Calculated properties

FeB-type ThSi by OFR2 => formation energy from the elements -0.7 eV/atom [observed: formation enthalpy -128 kJ/mol (orthorhombic, 298 K)]